| Crystal | Space group | Method | Result |
|---|---|---|---|
| FeCdNa2Cl6 | P1 | r2SCAN+U shifted to the HSE06 gap | long-wavelength refractive index 1.77; electronic dielectric constant 3.14; refractive index at 589 nm 1.81; optical birefringence (λ → ∞) 0.010; refractive-index anisotropy at 589 nm 0.012; Abbe number 30 |
| PdPtAgSn | F-43m | DFT (r2SCAN) | computed band gap including spin-orbit coupling 0.00 eV |